Calculated properties

formula, symmetry, case, functional, result
Ti3Sn2O10, Cmm2, -, r2SCAN+rVV10, calculated density 5.44 g cm⁻³; energy above the convex hull of competing phases 32 meV per atom; crystal binding energy relative to isolated atoms 6.12 eV atom⁻¹
HfGeO4, I41/amd, -, DD-r2SCANH with spin-orbit coupling, energy by which the lowest direct gap exceeds the band gap with the DD-r2SCANH functional 0.00 eV
magnesium hafnium nitride (MgHf3N4), C2/m, (31-1) face, r2SCAN, E_vac − EF 1.90 eV
Sr2Pd, C2/m, -, r2SCAN+rVV10, bulk modulus 23 GPa